Within r2SCAN+rVV10//rev-vdW-DF2, the reaction Ir(EtCp)* → Ir(cyclo[C(CHCH3)CHCHCHCH])* + H* on Ir(211) (remark: this method puts whole depositions too far uphill) is found to have an energy change of the surface reaction, each species adsorbed on its own of -1.03 eV.

the gas-phase dissociative electron attachment e⁻ + AlCl2(OSiMe3) → AlCl(OSiMe3)⁻ + Cl was studied in ωB97M-V//ωB97X-D3(BJ) (remark: not checked against measurements), where its thermodynamic energy threshold E_thr at 0 K equals 2.95 eV.

Within r2SCAN+rVV10, the reaction Si2H6(g) → Si2H5* + H* (dissociative adsorption) at the two atoms of one dimer (bare Si and bare Si) on clean Si(001)-2×1, with one Ge atom in the nearest like top site that isn't bonded to the site (2.36 nm² cell) (remark: this method missed its lab check on barriers) is found to have an activation barrier from the adsorbed state of 0.20 eV, an apparent barrier referenced to separated reactants of -0.43 eV, a ΔE‡_rev of 2.08 eV and an overall reaction barrier, maximum energy rise from any state to a subsequent state of 0.20 eV.

Within r2SCAN-D4//ωB97X-D3(BJ), electron-impact ion-pair formation of Ru⁺ and Br⁻ from gas-phase RuBr (remark: not checked against measurements; an atom's spin-orbit lowering may be too small) is found to have a thermodynamic energy threshold E_thr at 0 K of 7.50 eV.